Simulation summary

ordered Mg0.125Cd0.875O (Pm, #6); PBEsol; mean bond length between the Cd site and its 4 nearest neighbours 2.193 Å